Calculated properties

Compound; Method; Result
InAs0.75P0.25/In0.9375Al0.0625P on In0.625Al0.375As(110); HSE06 with spin–orbit coupling; "E_c(In0.9375Al0.0625P) - E_c(InAs0.75P0.25) 0.308 eV; E_v(InAs0.75P0.25) - E_v(In0.9375Al0.0625P) 0.454 eV; computed energy gap of InAs0.75P0.25 0.594 eV; computed energy gap of In0.9375Al0.0625P 1.356 eV"
Zn0.1875Cd0.8125Se/ZnTe on ZnTe(001); HSE06 with spin–orbit coupling; "E_c(ZnTe) - E_c(Zn0.1875Cd0.8125Se) 1.301 eV; E_v(Zn0.1875Cd0.8125Se) - E_v(ZnTe) -0.768 eV; computed energy gap of Zn0.1875Cd0.8125Se 1.456 eV; computed energy gap of ZnTe 1.989 eV"
ZnSe0.625Te0.375–MgSe heterointerface (substrate: InP(001)); HSE06 with spin–orbit coupling; "E_c(MgSe) - E_c(ZnSe0.625Te0.375) 0.269 eV; E_v(ZnSe0.625Te0.375) - E_v(MgSe) 1.416 eV; computed energy gap of ZnSe0.625Te0.375 1.838 eV; computed energy gap of MgSe 3.524 eV"
Zn0.5Cd0.5Se0.9375Te0.0625/Zn0.8125Mg0.1875S0.25Te0.75 on InP(001); HSE06 with spin–orbit coupling; "E_c(Zn0.8125Mg0.1875S0.25Te0.75) - E_c(Zn0.5Cd0.5Se0.9375Te0.0625) 0.784 eV; E_v(Zn0.5Cd0.5Se0.9375Te0.0625) - E_v(Zn0.8125Mg0.1875S0.25Te0.75) -0.518 eV; computed energy gap of Zn0.5Cd0.5Se0.9375Te0.0625 1.641 eV; computed energy gap of Zn0.8125Mg0.1875S0.25Te0.75 1.907 eV"
Ge/Si0.46875Ge0.53125 on Ge(110); HSE06 with spin–orbit coupling; "E_c(Si0.46875Ge0.53125) - E_c(Ge) -0.117 eV; E_v(Ge) - E_v(Si0.46875Ge0.53125) 0.298 eV; computed energy gap of Ge 0.716 eV; computed energy gap of Si0.46875Ge0.53125 0.897 eV"
InAs–Al0.1875Ga0.8125Sb heterointerface (substrate: GaSb(001)); HSE06 with spin–orbit coupling; "E_c(Al0.1875Ga0.8125Sb) - E_c(InAs) 1.024 eV; E_v(InAs) - E_v(Al0.1875Ga0.8125Sb) -0.487 eV; computed energy gap of InAs 0.263 eV; computed energy gap of Al0.1875Ga0.8125Sb 0.800 eV"
GaAs0.4375P0.5625/In0.1875Ga0.8125P on GaAs0.5625P0.4375(001); HSE06 with spin–orbit coupling; "E_c(In0.1875Ga0.8125P) - E_c(GaAs0.4375P0.5625) -0.077 eV; E_v(GaAs0.4375P0.5625) - E_v(In0.1875Ga0.8125P) 0.221 eV; computed energy gap of GaAs0.4375P0.5625 1.963 eV; computed energy gap of In0.1875Ga0.8125P 2.108 eV"
GaAs0.3125Sb0.6875/In0.8125Ga0.1875As on InP(001); HSE06 with spin–orbit coupling; "E_c(In0.8125Ga0.1875As) - E_c(GaAs0.3125Sb0.6875) -0.704 eV; E_v(GaAs0.3125Sb0.6875) - E_v(In0.8125Ga0.1875As) 0.474 eV; computed energy gap of GaAs0.3125Sb0.6875 0.652 eV; computed energy gap of In0.8125Ga0.1875As 0.421 eV"
Si0.3125Ge0.6875/Si on Si0.5Ge0.5(001); HSE06 with spin–orbit coupling; "E_c(Si) - E_c(Si0.3125Ge0.6875) -0.557 eV; E_v(Si0.3125Ge0.6875) - E_v(Si) 0.458 eV; computed energy gap of Si0.3125Ge0.6875 0.892 eV; computed energy gap of Si 0.793 eV"
Cd0.75Mg0.25S0.5625Te0.4375/Hg0.6875Cd0.3125S0.5625Se0.4375 on CdS0.5625Se0.4375(001); HSE06 with spin–orbit coupling; "E_c(Hg0.6875Cd0.3125S0.5625Se0.4375) - E_c(Cd0.75Mg0.25S0.5625Te0.4375) -1.237 eV; E_v(Cd0.75Mg0.25S0.5625Te0.4375) - E_v(Hg0.6875Cd0.3125S0.5625Se0.4375) 0.237 eV; computed energy gap of Cd0.75Mg0.25S0.5625Te0.4375 1.527 eV; computed energy gap of Hg0.6875Cd0.3125S0.5625Se0.4375 0.527 eV"
β-AlGaO3–β-Al1.25Ga0.75O3 heterointerface (substrate: β-Al1.25Ga0.75O3(−201)); a dielectric-dependent hybrid with spin–orbit coupling; "E_c(β-Al1.25Ga0.75O3) - E_c(β-AlGaO3) 0.219 eV; computed energy gap of β-AlGaO3 6.386 eV; computed energy gap of β-Al1.25Ga0.75O3 6.704 eV"
InAs0.3125P0.6875–In0.9375Al0.0625As heterointerface (substrate: In0.6875Al0.3125As(001)); HSE06 with spin–orbit coupling; "E_c(In0.9375Al0.0625As) - E_c(InAs0.3125P0.6875) -0.235 eV; E_v(InAs0.3125P0.6875) - E_v(In0.9375Al0.0625As) -0.307 eV; computed energy gap of InAs0.3125P0.6875 0.997 eV; computed energy gap of In0.9375Al0.0625As 0.455 eV"